TM predicts that ordered Ga0.2In0.8N (I-4m2) has an atomic volume of 14.7 A^3/atom.